Calculated properties

O$_6$SrTa$_2$ (space group C2/m), (10$\bar{1}$) surface, outermost layer O, subsurface O and Ta, from the bulk band edges; r2SCAN meta-GGA; ionization potential: 7.35 eV